Computed values

(111)-oriented copper with 18.2 × 10¹⁴ hydrogen atoms/cm² added to its bare surface, recoil ejection of H from the surface, 0.66 nm² slab at 0 K, outermost H with 3 bonds to substrate Cu, launched at 2.491 eV along the outward normal, single run | r2SCAN molecular dynamics | ΔE$_{pot}$(t = 2.55 fs) 0.54 eV | ΔE$_{pot}$(t = 5.75 fs) 1.54 eV | ΔE$_{pot}$(t = 10.77 fs) 2.12 eV | ΔE$_{pot}$(t = 16.95 fs) 2.26 eV
polar Pca2_1 ZrO$_2$(001) slab between the (110) faces of two molybdenum electrodes shorted together, t = 8 cation planes, Mo (bcc) strained to film, abrupt, single-domain, P relative to Fm-3m fluorite | r2SCAN+rVV10 (remark: not checked against measurements) | min. principal electrode strain for lattice matching to the film (tensile > 0) 1.2 % | highest eigenvalue of the in-plane strain tensor of the electrode matched to the film (tension positive) 3.0 %
V_O at the 180° (010) DW in polar o-phase ZrO$_2$ (Pca2_1), tetragonal mode in antiphase across the wall, in-register polar layers (Pbca-like), 0 charge state, defect position (0.25, 0.75, 0.25) in nonpolar parent cell units, O site of coordination number 3, one defect every 54 Å² of wall, wall motion via oxygen crossing the cation layer | HSE06 on r2SCAN+rVV10 geometries (remark: not checked against measurements) | energy barrier for the domain wall to step through the defect in the easier direction 0.675 eV | ΔE‡ of the domain-wall step through the defect, harder direction 0.726 eV | highest overall energy barrier for domain-wall motion past the defect in the easier direction 0.805 eV | largest overall uphill energy for the domain wall to get past the defect, harder of the two directions 0.818 eV | domain-wall motion barrier without the defect, for the same wall area 0.768 eV
HfCl$_4$/GaN(10-10) with Ga–F capping on every top Ga and N–H capping on every top N, coverage 1.01 per nm², reacted: HfFCl4 (with F from the surface, on F and Ga) | ωB97M-V//r2SCAN+rVV10 (remark: not checked against measurements; other products may be lower) | reactive adsorption energy from the gas (negative if exothermic) -1.82 eV
interstitial H in amorphous InGaZnO4 (cooled at 270 K/ps), charge -1, as a hydroxyl whose O is bonded to In at 2.12 Å, In at 2.30 Å, In at 2.41 Å, with the next O 1.55 Å from H | r²SCAN (remark: a learned potential made the glass; this method's wavenumbers just missed their lab check) | O-H stretching frequency in the harmonic approximation 2615 cm-1 | d(O–H) 1.022 Å | Bader charge of the hydrogen atom 0.63 e
Σ17 (334)/[1-10] symmetric tilt GB in B1-MgO | HSE (remark: not checked against measurements) | interfacial energy of the grain boundary 2.263 J m⁻²
the aqueous conversion of [Mn(NH2OH)(H2O)5]²⁺ (octahedral, sextet, ligand bound by 1 O on N, protonated at amine N) to [Mn(NH2OH)(H2O)6]²⁺ (capped trigonal prismatic, sextet, ligand bound by 1 amine N, protonated at O on N), balanced by liquid water; ligand, in any protonation state: hydroxylamine | PBE0-D3(BJ)/SMD//B3LYP-D4 with no outer waters (remark: not checked against measurements) | ΔG°(25 °C) 18.3 kJ mol⁻¹
the reaction AlH(CH3)2* → Al(CH3)2* + H* on Al-terminated θ-CuAl2(001) precovered with 21.9 Cu per nm², 1.46 nm² cell | optB88-vdW//rev-vdW-DF2 (remark: this method puts whole depositions too far uphill; the surface itself rearranges; the layer rearranges into a lower form than its reference; it may split as it lands; an adsorbed state may be short-lived; the layer has a lower arrangement that the search missed; the layer is metastable; the products may have a lower form, or attract) | reaction energy for separately adsorbed reactants and products 1.19 eV
gas-phase reaction TaCl4(OiPr) → TaHCl4 + Me2CO | ωB97M-V//PBE0-D3(BJ) (remark: not checked against measurements) | enthalpy change of the reaction at 298 K 205.9 kJ mol⁻¹ | G(products) − G(reactants) at 298 K and 1 bar 153 kJ mol⁻¹ | G(products) − G(reactants) at 500 K and 1 bar 115 kJ mol⁻¹ | G(products) − G(reactants) at 700 K and 1 bar 77 kJ mol⁻¹
gaseous SiEt3⁺, singlet, cation of: triethylsilicon | ωB97X-D3(BJ) | charge on the Si atom from Hirshfeld population analysis (HPA) 0.67 e | Hirshfeld partial charge of each Et group 0.11 e
coherently strained Cu on Re(0001) | r2SCAN+rVV10 | in-plane biaxial strain relative to the film's own bulk fcc (111) (positive = tensile) 9.3 %
single Zr atom adsorbed on a suspended 2H-MoS$_2$ monolayer | r2SCAN+rVV10 (remark: such values missed their lab check) | (+2/+1) defect level above the top of the valence band 0.19 eV | (+2/+1) defect level below the bottom of the conduction band 1.58 eV | CTL (+2/+1) w.r.t. vacuum -5.97 eV
single Si vacancy in the near-interface region of Si$_3$N$_4$ on (001)-oriented Si, 9.3 Å from interface 2 into the Si, bonded to 4 Si atoms | HSE (remark: one site in one model; shallow levels aren't counted; a nearby site is lower; a lower state of another sort isn't counted; the defect moves or rebonds away from this site) | ground-state charge state in the p-type limit (E$_F$ at the Si VBM) 2 e | stable charge state at the Si CBM -2 e
amorphous HfO2 with 6.7 F per nm², full inhibitor layer of aniline (bound by aniline → aniline*), 1.19 nm² cell, 3.3 molecules per nm² | transition-state theory on ωB97M-V//r2SCAN+rVV10 (remark: r2SCAN+rVV10 missed its lab check on layers' densities and losses; one patch of a glass that a learned potential made; the slab has a lower form) | decadic logarithm of the molecular desorption rate constant in s⁻¹ at 150 °C 5.6 | decadic logarithm of the molecular desorption rate constant in s⁻¹ at 250 °C 7.9 | decadic logarithm of the molecular desorption rate constant in s⁻¹ at 350 °C 9.4 | decadic logarithm of the molecular desorption rate constant in s⁻¹ at 450 °C 10.5
gas-phase dissociative electron attachment e⁻ + Te(iPr)Cl → TeCl + iPr⁻ | ωB97M-V//ωB97X-D3(BJ) (remark: not checked against measurements) | thermochemical threshold at 0 K 2.37 eV
CH$_3$CH$_2$CH(a) → CH$_3$CH$_2$C(a) + H(a) on the Ir(111) facet | harmonic transition-state theory on rev-vdW-DF2 (remark: this method missed its lab check on barriers; the saddle is mainly another motion than the bond's breaking) | log10 k$_{fwd}$ (s⁻¹) at 200 °C 11.9 | log10 k$_{fwd}$ (s⁻¹) at 300 °C 12.0 | log10 k$_{fwd}$ (s⁻¹) at 400 °C 12.1 | log10(k$_{rev}$/s⁻¹) at 300 °C, per site at unit coverages 2.9
MoO$_2$Cl(a) → MoOCl(a) + O(a) on the Mo(110) facet | r2SCAN+rVV10//rev-vdW-DF2 (remark: the same calculation in rev-vdW-DF2 missed its lab check) | activation energy from the adsorbed reactant 0.41 eV
gas-phase dissociation Hf(CH2Ph)Cl3⁻ (rearranged) → Hf(CH2Ph)Cl2⁻ (rearranged) + Cl | ωB97M-V//ωB97X-D3(BJ) (remark: not checked against measurements) | E$_{diss}$ at 0 K 4.38 eV
α-quartz SiO2(0001) with 9.7 geminal silanols per nm², band of the O-H stretch of hydrogen-bonded OH bonded to Si (the lower in wavenumber of 2 such; 7 modes per cell), 1.4 nm² per periodic cell | GGA-PBEsol (remark: not checked against measurements; rough, from few k-points) | total in-plane IR intensity per cell (both components added) 15000 km/mol
gaseous GaMe3(C2H4), name: (ethylene)trimethylgallium | binary-encounter-Bethe (BEB) theory on Hartree-Fock orbitals with an ωB97M-V threshold (remark: not checked against measurements) | Maxwellian electron-impact ionization rate coefficient at T$_e$ = 2 eV 5e-16 m³/s | Maxwellian electron-impact ionization rate coefficient at T$_e$ = 3 eV 3.8e-15 m³/s | Maxwellian electron-impact ionization rate coefficient at T$_e$ = 5 eV 2.4e-14 m³/s | Maxwellian electron-impact ionization rate coefficient at T$_e$ = 10 eV 1.2e-13 m³/s
gas-phase reaction e + SnF$_3$(OH) → SnF$_2$(OH) + F⁺ + 2e | r2SCAN-D4//ωB97X-D3(BJ) (remark: not checked against measurements) | thermochemical threshold at 0 K 22.05 eV
clean Si(100)-p(2×2) with buckled dimers, Si atom (in I2Si; bonded to 2 I, and to Si of the surface) of reacted SiI4 (split into I2Si (on Si) and 2 × I (on Si)), at a coverage of 0.85/nm² | HSE06 ΔSCF on r2SCAN+rVV10 geometries (remark: not checked against measurements; other products may be lower) | Si 2p3/2 CLS relative to Si coordinated to 4 I in an isolated SiI$_4$ molecule -3.00 eV
rutile TiO$_2$ with 3 Ti replaced by Ge in a supercell of 8 formula units, one quasi-random cell, stress-free, space group C2/m, the ideal rutile cell's axes a ≤ b | r2SCAN+rVV10 (remark: this method missed its lab check; undoped rutile TiO2 comes out much too soft) | soft-mode frequency ω$_s$ in the a direction 96 cm-1 | soft-mode frequency along the b axis 96 cm-1 | soft-mode frequency (E ∥ c) 223 cm-1 | proportion of the ionic dielectric response along a arising from the soft phonon 0.10 | relative contribution of the soft mode to the lattice dielectric constant along b 0.10 | soft-mode share of the c-axis lattice permittivity 0.17
amorphous-phase Ga$_2$O$_3$, O atom (neighbours Ga at 1.84 Å (which has 5 O), Ga at 1.85 Å (3 O), Ga at 1.90 Å (5 O); 2.99 Å from the defect) at interstitial H (charge -1; as H on metal; nearest metals Ga at 1.5 Å, Ga at 2.7 Å, Ga at 2.9 Å, Ga at 3.1 Å and Ga at 3.4 Å) | LAK on r2SCAN geometries (remark: such values missed their lab check; a learned potential made the glass; usually not the lowest form at this charge) | ¹⁷O quadrupole coupling C_Q (eQV_zz/h) 4.01 MHz | η (EFG) 0.47
V_O near the m-ZrO$_2$(001)/a-SiO$_2$ interface, 5.9 Å into monoclinic ZrO$_2$ from interface 1, site bonded to 3 Zr | HSE (remark: one site in one model) | integrated spin density in charge state -1 1 Bohr magnetons | minimum Zr–Zr distance across the vacancy (q = -1) 3.29 Å | Hirshfeld spin on the main spin-bearing atom, Zr, q = -1 0.43 Bohr magnetons
ScAl (Pm-3m), point defect $\mathrm{Sc_{i}}$, near-⟨101⟩ Sc-Sc split interstitial on the Sc site | PBEsol + dilute-defect thermodynamics with r2SCAN vibrations (remark: not checked against measurements) | base-10 logarithm of the equilibrium number of defects per lattice site at 400 °C in the stoichiometric compound -26.9 | log10 of the equilibrium defect site fraction (per lattice site) at 400 °C, 0.2 at.% Al excess -28.7 | log10 of the equilibrium defect site fraction (per lattice site) at 400 °C, 0.2 at.% Sc excess -25.2
O vacancy in an Mo(110)–a-SiO$_2$–Mo(110) sandwich containing 1.8 surplus O atoms per nm², site in the amorphous SiO$_2$ film with 2 Si bonds, 3.6 Å from the electrode's outermost plane at interface 1, 8.9×10¹³ cm⁻² | HSE (remark: one site in one model; includes a wider rearrangement of the stack; not checked against measurements) | formation energy at the metal gate Fermi level, chemical potential from O$_2$ molecules 5.88 eV | gettering energy of this site's O into interior interstitial sites of the electrode (negative = favorable) 5.27 eV | ΔE$_{seg}$ of O from this site to the nearer interface (negative = favourable) 1.91 eV
gaseous As(O)H2⁺, singlet, cation of: dihydridooxoarsenic | ωB97X-D3(BJ) | zero-point vibrational energy 0.493 eV
F in place of one Mo atom 4.6 Å below the Si-terminated hexagonal MoSi2(10-11) surface, F relaxes off the site | r2SCAN+rVV10 on rescaled rev-vdW-DF2 geometries (remark: the same calculation in rev-vdW-DF2 missed its lab check on pure metals) | F-for-Mo substitutional energy with μ(F) = E(HF, gas) − ½E(H$_2$, gas) and μ(Mo) = E(solid Mo) per atom 3.83 eV
aqueous deprotonation step [Pd(OH)$_3$(H$_2$O)]⁻ → [Pd(OH)$_4$]²⁻ + H⁺ | ωB97M-V/SMD//B3LYP-D4 with 12 explicit outer waters plus a DLPNO-CCSD(T) correction found without them (remark: the same calculation in ωB97M-V/SMD missed its lab check; the method's mean absolute error on like measurements is 1.9 log units) | pK_a at 25 °C 12.4
La_Ru defect in an MIM stack of amorphous SiO$_2$ between Ru(0001) electrodes with an excess of 1.1 O/nm², distance to the outermost electrode plane 1.2 Å, interface 1, neighbours: 1 O, 9 Ru, sheet density 10.5×10¹³ cm⁻² | HSE (remark: one site in one model; the defect moves or rebonds away from this site; run without spin; a hybrid's energy for a metal is a doubtful reference; not checked against measurements) | formation energy at the electrode Fermi level, referenced to dhcp La and hcp Ru -2.92 eV
TiN(111) with a mixed O/OH termination (O:OH = 2:1) filling all sites of the next N layer, C atom (in C6H20N3Sn, which has no bond to the surface; bonded to 3 H and N; one of 6 alike) of reacted Sn(NMe2)4 (split into C6H20N3Sn (with H2 from the slab, with no bond to the surface) and C2H7N (with H from the slab, with no bond to the surface)), at a coverage of 1.08/nm² | PBEsol ΔSCF on r2SCAN+rVV10 geometries (remark: its lab check passed, but had no case like this; an idealized termination; other products may be lower; the hole is probably overscreened in this small cell) | binding energy of the C 1s photoemission line (zero at the Fermi level, calibrated using one measured line) 286.40 eV